Calculated properties

## parallel bilayer of BN midway between Ab Bc and Ab Ca stacking, under a vertical pressure of 1 GPa, sites lettered from the bottom, anions in capitals
LDA results
remark: not checked against measurements
energy (enthalpy) relative to Ab Bc stacking: 6.18 meV per unit cell
interlayer spacing between the facing atomic planes: 3.176 Å